Simulation summary

1. low-quartz SiO₂ (0001) surface covered with geminal silanols at 9.7 OH groups per nm², etch step (*O)SiCl3 + HCl(g) + H2O(g) → *OH + H2O(g) + SiCl4(g) (HCl breaking the last Si-O back bond, with H2O as the proton's relay; once the site has reacted with 1 HCl), 1.44 nm² slab model: r2SCAN+rVV10 length of the new oxygen–hydrogen bond in the reaction product 0.98 angstrom